compound	space group	method	remark	energy of formation [eV/atom]
ZnZr3	P63/mmc	PET-OMAD-S (machine-learned potential)	-	-0.1
In₂S₂BrI	No. 8	SCAN+rVV10	-	-0.8
MoYC₂	No. 194	GGA-PBEsol	-	-0.3
CuGa3Sb2Te2	P-4m2	rev-vdW-DF2	-	-0.2
Mg₃Cd₃Se₅Te	No. 156	PET-MAD-S 1.6 (machine-learned potential)	-	-1.1
In₄P₃Sb	No. 25	r²SCAN	-	-0.3
Sr₃K₃P₂Sb	No. 189	mBEEF	-	-0.7
Sn₅SSeTe₃	No. 8	optB88-vdW	doubtful: it includes the strain energy of another functional's geometry	-0.4
Ti₃Ge₄Si₂	No. 21	HSE	doubtful: it includes the strain energy of another functional's geometry	-0.4
InCoSi	No. 11	MACE-MPA-0 (machine-learned potential)	-	-0.2
Pt₃S₂SeOTe₂	No. 8	GGA-PBEsol	-	-0.3
Zn₂InZr	No. 123	PET-OMAD-S (machine-learned potential)	-	-0.3
GaCu₂Sr₂	No. 71	optB86b-vdW	doubtful: it includes the strain energy of another functional's geometry	-0.2
Ga₃InN₂As₂	No. 160	DFT-LDA	-	-0.1
WS₃ (tungsten trisulfide)	No. 130	GGA-PBEsol	-	-0.4
Ga₄PAsSb₂	No. 115	GGA-PBEsol	-	-0.2
In₃Co₂	No. 164	RPA@PBEsol	doubtful: it includes the strain energy of another functional's geometry	0.0
Zr2PdAl3	R-3m	r²SCAN	-	-0.7
Ta₃B₂	No. 127	SevenNet-0 (machine-learned potential)	-	-0.7
Sn2Ge2RuP4	P1	DFT-LDA	doubtful: it includes the strain energy of another functional's geometry	-0.2
AgNa₃I₃Br	No. 221	r²SCAN	-	-1.4
Hg₃MgS₄	No. 215	rSCAN	-	-0.6
RhNi2Zn3	P4/mmm	TM	-	-0.3
Sr₂OS	No. 166	MS1	-	-2.5
Ca₄NaB₃N₆	No. 229	PET-OMat-S (machine-learned potential)	-	-1.1
SnHgCu₂Se₂STe	No. 8	r2SCAN+SOC	-	-0.3
Ag₅Sr	No. 216	mBEEF	-	-0.2
LiSeS₇	No. 8	DFT-LDA	-	-0.2
In₂SSe₂	No. 109	r²SCAN	-	-0.7
HfAl5	Cmmm	GGA-PBEsol	-	-0.2
Fe₄ZrMg	No. 216	r2SCAN+rVV10	-	0.0
ZrRuAl2	F-43m	PET-MAD-S 1.6 (machine-learned potential)	-	-0.6